Mo4Mn5CrCo2 (C2/m) by DFT (PBEsol) (remark: without LO-TO splitting) => highest Γ-point phonon frequency 349 cm^-1